Calculated properties

Calculations on an ordered alloy with Os substituting for 1 of 16 Mo atoms in molybdenum (Mo) (space group Im-3m, cubic) (Mo15Os cell in Pm-3m, no net charge, uniaxial-stress tension in [100], other stress components zero) with RPBE (remark: not checked against measurements; earlier instabilities weren't tested) yield an ideal tensile strength (first peak of the true stress) of 24.1 GPa, an engineering tensile strain at the peak stress of 11.9 % and a change in the ideal tensile strength from the pure host's of -12.0 %. Calculations on Ga2O3 (space group R-3c) (corundum-type structure, in tension along [2-1-10], other stresses relaxed) with HSE06 on r2SCAN geometries (remark: the same calculation in r2SCAN missed its lab check; in r2SCAN an instability sets in before the peak) yield an ideal tensile strength (estimated at r2SCAN's peak strain) of 24.7 GPa. Calculations on a perfect crystal of fcc Cu (pulled normal to (551) at 0 K with the lateral lattice held and no shear, in its smallest cell, which allows no slip) with GGA-PBEsol (remark: not checked against measurements) yield an ideal tensile strength (the highest normal stress) of 23.0 GPa. Calculations on an ordered alloy with Sn substituting for 1 of 16 Ge atoms in germanium (Ge) (space group Fd-3m, cubic) (cell formula Ge15Sn, SG R3m, charge 0, tensile axis [111], other σ_ij = 0) with r²SCAN (remark: not checked against measurements; earlier instabilities weren't tested) yield an ideal tensile strength (first peak of the true stress) of 13.4 GPa, an engineering tensile strain at the peak stress of 17.5 % and a change in the ideal tensile strength from the pure host's of -7.7 %. Calculations on an ordered alloy with O substituting for 1 of 8 N atoms in aluminum nitride (AlN) (space group P63mc, hexagonal) (wurtzite, charge-neutral Al8N7O supercell, space group P1, uniaxial tension along [0001], other stresses relaxed) with RPBE (remark: not checked against measurements; may be of another magnetic state; the cell distorts with no load, and only one orientation of that was followed; a metastable form, as the cell has a lower one with no load; earlier instabilities weren't tested; the crystal gives way abruptly) yield an ideal tensile strength (first peak of the true stress) of 23.5 GPa and an engineering tensile strain at the peak stress of 9.1 %. With r2SCAN+rVV10, we obtain for SnS2 (space group P-3m1) (1T polytype, in tension along [10-10], other stresses relaxed) (remark: this method missed its lab check; in r2SCAN+rVV10 an instability sets in before the peak) an ideal tensile strength (first peak of the true stress) of 10.7 GPa and a ratio of the ideal strength to the Young's modulus of 0.087. Calculations on iron monoaluminide (FeAl) (space group Pm-3m, cubic) ([110] tensile deformation with full transverse and shear relaxation) with r²SCAN (remark: this method missed its lab check; a lower, probably false magnetic state was set aside; run without spin, though a magnetic state lies lower at the highest stress; in r2SCAN an instability sets in before the peak) yield an ideal tensile strength (first peak of the true stress) of 41.6 GPa and a ratio of the ideal strength to the Young's modulus of 0.133. Calculations on zinc sulfide (ZnS) (space group P63mc, hexagonal) (WZ, [10-10] tension, other σ_ij = 0) with RPBE (remark: the same calculation in r2SCAN missed its lab check) yield an ideal tensile strength (first peak of the true stress) of 8.30 GPa. Calculations on InN (space group P63mc) (wurtzite structure, in tension along [2-1-10], other stresses relaxed) with r²SCAN (remark: this method missed its lab check) yield an ideal tensile strength (first peak of the true stress) of 19.7 GPa and a ratio of the ideal strength to the Young's modulus of 0.125. With RPBE, we obtain for the (20-21)[1-210] symmetric tilt grain boundary in hcp Ru (pulled along its normal at 0 K with the lateral lattice held, 44-site bicrystal 2.7 Å across at its narrowest with boundaries 13 Å apart, 450 eV cutoff) (remark: not checked against measurements; usually a few % past an instability) an ideal tensile strength (the highest normal stress) of 33.4 GPa. Calculations on SnO2 (space group P42/mnm) (rutile-type structure, in tension along [110], other stresses relaxed) with HSE06 on r2SCAN geometries (remark: the same calculation in r2SCAN missed its lab check; in r2SCAN an instability sets in before the peak) yield an ideal tensile strength (estimated at r2SCAN's peak strain) of 26.1 GPa.